* Nb2WO8 (P21/m), (010) surface: r2SCAN+rVV10 E_surf 0.99 J/m2
* α-MoO3 (0 1 0) (Pnma): r2SCAN E_surf 0.07 J/m2